Calculated properties

(Zn, Ta) co-doped SrZrO₃ perovskite (1 Zn and 2 Ta on Zr sites per 8 f.u.), most stable of the configurations tested, unstressed P1̄ structure
functional: r2SCAN+rVV10
remark: not checked against measurements
mean bond distance around Sr: 2.688 angstrom
shortest nearest-neighbour bond length at Sr sites: 2.511 angstrom
effective coordination number (ECN) of strontium: 8.4
maximum deviation of strontium from its ideal crystallographic position: 0.26 angstrom
mean bond distance around Zn: 2.109 angstrom
shortest nearest-neighbour bond length at Zn sites: 2.039 angstrom